Calculated properties

HfSn₂S₄Se₂ (C2/m); rVV10; computed minimum direct band gap 0.287 eV
Pd₅Au₄Ag₂ (P-1), (100) slab, 14.3 Å film; HSEsol (remark: doubtful: it includes the strain energy of another functional's geometry); surface energy γ 1.67 J m⁻²
Ba₃Ge₂Si₂ (Immm), V_Si (q = 0), 35-atom cell, from the pure elements; PBEsol; formation enthalpy 0.93 eV
Ca2Rh3As (R-3m), Ag substituting for Rh, 1 in 12; r2SCAN+SOC; density of electronic states g(E) within roughly 0.4 eV on either side of the Fermi level 0.470 states/eV per atom
zircon ScVO₄, La_V, 25% La; mTASK; total spin magnetic moment of the cell 2 μ_B; maximum spin magnetic moment on a single atom 0.792 μ_B
ZnSnPAs (I2₁2₁2₁), Pb_Sn, 25% Pb; HSE06; computed largest gap near EF 0.717 eV; computed HOMO-LUMO energy gap ΔEHL 0.717 eV
ScAu8Ga2 (P-1), (001) surface, 14.8 Å film; r2SCAN; density of electronic states g(E) within roughly 0.2 eV on either side of the Fermi level 0.323 states/eV per atom
NbMo (Pm-3m), (110) surface, 6.8 Å film; WC; density of electronic states g(E) within roughly 0.2 eV on either side of the Fermi level 1.180 states/eV per atom
Hf₂WGa₂ (P4/mbm), (100) slab, 13.8 Å film; LDA; density of electronic states g(E) within roughly 0.2 eV on either side of the Fermi level 0.864 states/eV per atom
Hf₂TiTe₆ (P-3m1), Se_Te (site 1 of 3), 1 in 24; MACE-MPA-0 (machine-learned potential) (remark: doubtful: it includes the strain energy of another functional's geometry); substitution energy E_sub -0.77 eV
Ti₂NiAu (P4mm), (110) slab, 6.7 Å film; BEEF-vdW; density of electronic states g(E) within roughly 0.2 eV on either side of the Fermi level 0.871 states/eV per atom
LaY₄Se₅ (R-3m), (11-20) slab, 4.0 Å film; HSE06 (remark: doubtful: it includes the strain energy of another functional's geometry); surface energy γ 0.88 J m⁻²